Q: What does r2SCAN+rVV10 give for the reaction GeH3SiH3(g) + H* → GeH3* + SiH4(g) (exchange with a surface group; the two bonds swap partners) at a surface Sn atom next to Ge on hydrogen-covered germanium (001) 2×1 surface (in-plane supercell area 2.56 nm²) (remark: not checked against measurements)?
A: The activation barrier (from the adsorbed state) is 1.68 eV, the transition-state energy (relative to the separated reactants) is 1.33 eV and the overall barrier (largest rise from any state to a later one, desorption included) is 1.68 eV.

Q: What does HSE06 on r2SCAN geometries give for an In atom (bonded to 5 O; 3.34 Å from the defect) at an O vacancy with two H 2.1 and 4.1 Å away (charge +2; as one H on metal and a hydroxyl; the missing O was bonded to 1 In and 2 Ga; the metals nearest to the vacant site are Ga at 2.4 Å, In at 2.5 Å, Ga at 2.6 Å, In at 3.2 Å and In at 3.3 Å) in amorphous oxide with a metal composition of In:Ga:Zn = 3:2:1 (remark: such values missed their lab check, which had only other elements; a learned potential made the glass)?
A: The quadrupole coupling C_Q of ¹¹⁵In is -216 MHz.

Task: estimate the r2SCAN+rVV10 result for the reaction Zr-O + CH3OH → Zr-OCH3 + H-O of one molecule with one Zr-O bond in amorphous ZrO2 (at one 2.18 Å bond picked for a low product, with the attacked Zr bonded to 6 O, and the leaving O to 4 Zr at angles of 100°, 103° and 106° to the bond, in the product) (remark: a learned potential made the glass; other bonds change too; the attacked bond doesn't fully break).
Answer: distance from the attacked Zr to the leaving O 2.25 Å, distance from the attacked Zr to the molecule's O 2.26 Å, distance from the molecule's O to the transferred H 3.10 Å and distance from the leaving O to the transferred H 1.01 Å

Task: estimate the harmonic transition-state theory on RPBE//rev-vdW-DF2 result for the reaction CH3OH* → CH3* + OH* on Mo(321) precovered with 1.2 PhEt per nm² (1.67 nm² cell, PhEt: ethylbenzene) (remark: any barrier to entering the layer is left out).
Answer: log10 of the reaction probability per collision from the gas (300 °C, if the layer doesn't block it) -9.1

Task: estimate the optB86b-vdW on r2SCAN geometries result for Cd migration by the vacancy mechanism in NiSi2 (Fm-3m) (on Si's site, paired with a vacancy of Si) (remark: the same calculation in r2SCAN missed its lab check; an upper bound).
Answer: activation energy of diffusion at a fixed vacancy concentration 1.21 eV

Q: What does PBE0-D3(BJ)//ωB97X-D3(BJ) give for the product complex of the gas-phase protolysis Al(CH3CH(CH3)O)(CH3)2 + CH3C(O)OH → Al(CH3C(O)O)(CH3)2 + CH3CH(CH3)OH (in the singlet electronic state) (remark: not checked against measurements)?
A: The enthalpy at 298 K relative to the separated reactants is -157.8 kJ/mol.

Task: estimate the HSE06 hybrid DFT result for interstitial O near the interface of Hf0.5Zr0.5O2/SiO2 on Si(001) (0.7 Å into the amorphous SiO2 from interface 2, the first interface of SiO2 with Hf0.5Zr0.5O2, bonded to 1 Hf + 2 Zr at charge 0, bonded to 1 Hf + 2 Si at charge -2) (remark: one site in one model; the defect moves or rebonds away from this site).
Answer: net spin moment (charge state 0) 0.00 μB, length of the O atom's shortest bond, to Hf (charge state 0) 2.031 Å and intrinsic atomic orbital (IAO) charge of the O atom (charge state 0) -0.78 e

Q: What does LAK on r2SCAN geometries give for a Zn atom (bonded to 4 O; 3.85 Å from the defect) at an O vacancy holding two H (charge 0; as two H on metals; the missing O was bonded to 4 In; nearest metals In at 2.2 Å, In at 2.3 Å, In at 2.4 Å, In at 2.8 Å and Zn at 3.0 Å) in amorphous oxide with a metal composition of In:Ga:Zn = 2:1:3 (remark: such values missed their lab check; a learned potential made the glass)?
A: The quadrupole coupling C_Q of ⁶⁷Zn is -14.1 MHz.